r2SCAN predicts that Ni in fcc Al (at the Σ3 (112)[1-10] STGB) (interstitial solute, 1.28×10¹⁴ atoms/cm²) (remark: the solute changed the boundary's structure) has a closest Ni-Al approach of 2.35 Å and an expansion normal to the boundary relative to the clean boundary of 0.01 Å.